cubic Ta2MoCo in #225 was studied in PET-OMat-S (machine-learned potential) (remark: without LO-TO splitting), where its highest zone-center phonon frequency equals 229 cm⁻¹.
orthorhombic YPb2TaO6 in #38 was studied in GGA-PBE (remark: without LO-TO splitting), where its highest zone-center phonon frequency equals 768 cm⁻¹.
Within MACE-MPA-0+D3(BJ) (machine-learned potential), rhombohedral ordered TiPtGe0.5Si0.5 in #160 (remark: without LO-TO splitting) is found to have a highest zone-center phonon frequency of 301 cm⁻¹.
Within DFT-LDA, orthorhombic ordered TaAs0.5P0.5 in #44 (remark: without LO-TO splitting) is found to have a highest zone-center phonon frequency of 391 cm⁻¹.
Within GGA-PBEsol, rhombohedral TaSiC2 in #160 (remark: without LO-TO splitting) is found to have a highest zone-center phonon frequency of 719 cm⁻¹.
cubic PtInGa in #216 was studied in GGA-PBE (remark: without LO-TO splitting), where its highest zone-center phonon frequency equals 151 cm⁻¹.
monoclinic In2Al2BAs5 in #8 was studied in PET-MAD-S 1.6+D3(BJ) (machine-learned potential) (remark: without LO-TO splitting), where its highest zone-center phonon frequency equals 583 cm⁻¹.
monoclinic ZrTi5N6 in #12 was studied in GGA-PBEsol (remark: without LO-TO splitting), where its highest zone-center phonon frequency equals 631 cm⁻¹.
orthorhombic TiMo4 in #69 was studied in EAM (force field) (remark: without LO-TO splitting), where its highest zone-center phonon frequency equals 283 cm⁻¹.
ZnGeCSe in R3m was studied in PET-OMAD-S (machine-learned potential) (remark: without LO-TO splitting), where its highest zone-center phonon frequency equals 565 cm⁻¹.
trigonal PdCrSb2 in #164 was studied in SevenNet-0 (machine-learned potential) (remark: without LO-TO splitting), where its highest zone-center phonon frequency equals 169 cm⁻¹.
trigonal TiMoN2 in #164 was studied in SevenNet-l3i5 (machine-learned potential) (remark: without LO-TO splitting), where its highest zone-center phonon frequency equals 571 cm⁻¹.
Within Stillinger-Weber (force field), rhombohedral ordered ZnS0.8Se0.2 in #160 (remark: without LO-TO splitting) is found to have a highest zone-center phonon frequency of 467 cm⁻¹.
Within PET-MAD-S 1.6+D3(BJ) (machine-learned potential), rhombohedral ordered AlAs0.5Sb0.5 in #160 (remark: without LO-TO splitting) is found to have a highest zone-center phonon frequency of 358 cm⁻¹.
Within PET-OMat-S (machine-learned potential), orthorhombic CrFeTe2 in #44 (remark: without LO-TO splitting) is found to have a highest zone-center phonon frequency of 210 cm⁻¹.
Within GGA-PBEsol, orthorhombic FePt2Ni in #47 (remark: without LO-TO splitting) is found to have a highest zone-center phonon frequency of 240 cm⁻¹.
Within GGA-PBE, rhombohedral Ga3B2As4Sb in #160 (remark: without LO-TO splitting) is found to have a highest zone-center phonon frequency of 630 cm⁻¹.
Within GGA-PBE, hexagonal CoAg in #187 (remark: without LO-TO splitting) is found to have a highest zone-center phonon frequency of 207 cm⁻¹.
tetragonal Zr5CN4 in #139 was studied in GGA-PBE (remark: without LO-TO splitting), where its highest zone-center phonon frequency equals 541 cm⁻¹.
Within MACE-MPA-0 (machine-learned potential), rhombohedral ordered AlP0.5As0.5 in #166 (remark: without LO-TO splitting) is found to have a highest zone-center phonon frequency of 286 cm⁻¹.
tetragonal VTaC2 in #123 was studied in GGA-PBEsol (remark: without LO-TO splitting), where its highest zone-center phonon frequency equals 700 cm⁻¹.
Within PET-MAD-S 1.6+D3(BJ) (machine-learned potential), monoclinic ordered Sb2S0.5SeTe1.5 in #8 (remark: without LO-TO splitting) is found to have a highest zone-center phonon frequency of 191 cm⁻¹.
orthorhombic Ta2NbC3 in #71 was studied in GGA-PBEsol (remark: without LO-TO splitting), where its highest zone-center phonon frequency equals 644 cm⁻¹.
Within GGA-PBEsol, rhombohedral ordered InP0.5Sb0.5 in #160 (remark: without LO-TO splitting) is found to have a highest zone-center phonon frequency of 293 cm⁻¹.